First-principles data

| Crystal | Symmetry | System | Functional | Remark | Result |
|---|---|---|---|---|---|
| Ba5SnTe6 | C2/m | Sn_Ba defect, site 4g at 0 0.33 0 | r2SCAN+rVV10 with HSE06 band edges | further charges may be stable | number of unpaired spins in charge state +1 1; number of unpaired spins in charge state 0 0.00 |
| ScGa3N4 | Cm | V_Ga defect, site 2a at 0.5 0 0.49 | r2SCAN with HSE06 band edges | further charges may be stable | number of unpaired spins in charge state +3 0.00; number of unpaired spins in charge state +2 1; number of unpaired spins in charge state +1 0.00; number of unpaired spins in charge state -1 2; number of unpaired spins in charge state -2 1; number of unpaired spins in charge state -3 0.00 |
| Li5TlO4 | P4_2/nmc | Mg_Li defect, site 8f at 0.12 0.88 0.25 | r2SCAN with HSE06 band edges | further charges may be stable | number of unpaired spins in charge state +1 0.00; number of unpaired spins in charge state 0 1 |
| benitoite-type BaSi4O9 | - | Fe_Si defect, site 2c at 1/3 2/3 0 | r2SCAN with HSE06 band edges | - | number of unpaired spins in charge state +1 3; number of unpaired spins in charge state 0 2; number of unpaired spins in charge state -1 5; number of unpaired spins in charge state -2 4 |
| AgCdInS3 | Cm | V_In defect | r2SCAN+rVV10 with HSE06 band edges | further charges may be stable | number of unpaired spins in charge state +1 0.00; number of unpaired spins in charge state -1 0.00; number of unpaired spins in charge state -2 1 |
| SrSn(PO4)2 | C2/c | Al_Sn defect | r2SCAN with HSE06 band edges | further charges may be stable | number of unpaired spins in charge state 0 1; number of unpaired spins in charge state -1 0.00 |
| Be4Te3Se | P-4m2 | V_Te defect, site 2f at 0.5 0.5 0.26 | r2SCAN with HSE06 band edges | further charges may be stable | number of unpaired spins in charge state +2 0.00; number of unpaired spins in charge state +1 1; number of unpaired spins in charge state 0 0.00 |
| Cs2CdSn3Se8 | P2_12_12_1 | Cd_Sn defect, site 4a at 0.23 0.43 0.98 | r2SCAN+rVV10 with HSE06 band edges | further charges may be stable | number of unpaired spins in charge state +2 0.00; number of unpaired spins in charge state 0 0.00; number of unpaired spins in charge state -1 1; number of unpaired spins in charge state -2 0.00 |
| Sr2ZnO3 | Pnma | Sr_Zn defect | r2SCAN with HSE06 band edges | - | number of unpaired spins in charge state +1 1; number of unpaired spins in charge state 0 0.00 |
| Mg3MoN4 | Pmn2_1 | N_i defect | r2SCAN with HSE06 band edges | further charges may be stable | number of unpaired spins in charge state +3 0.00; number of unpaired spins in charge state +2 1; number of unpaired spins in charge state +1 0.00; number of unpaired spins in charge state 0 1; number of unpaired spins in charge state -1 0.00; number of unpaired spins in charge state -3 0.00 |
| ZnMoTeO6 | P21212 | Mo on Te's site | r2SCAN+rVV10 with HSE06 band edges | further charges may be stable | number of unpaired spins in charge state +2 0.00; number of unpaired spins in charge state +1 1; number of unpaired spins in charge state 0 2; number of unpaired spins in charge state -1 3 |
| Y3Au3Sb4 | I-43d | Y_Au defect | r2SCAN with HSE06 band edges | - | number of unpaired spins in charge state +2 0.00; number of unpaired spins in charge state +1 1 |
| anhydrite (CaSO4) | Cmcm | V_Ca defect | r2SCAN with HSE06 band edges | further charges may be stable | number of unpaired spins in charge state -1 1; number of unpaired spins in charge state -2 0.00 |
| La(CN2)F | Cmcm | N vacancy | r2SCAN with HSE06 band edges | - | number of unpaired spins in charge state +1 0.00; number of unpaired spins in charge state 0 1; number of unpaired spins in charge state -2 1 |
| C20H14N2O2 | P-1 | F_O defect, site 2i at 0.41 0.47 0.73 | r2SCAN+rVV10 with HSE06 band edges | further charges may be stable | number of unpaired spins in charge state +1 0.00; number of unpaired spins in charge state 0 1 |
| Cu2Ga2Se3S | C2 | V_Ga defect | r2SCAN with HSE06 band edges | further charges may be stable | number of unpaired spins in charge state -1 2; number of unpaired spins in charge state -2 1; number of unpaired spins in charge state -3 0.00 |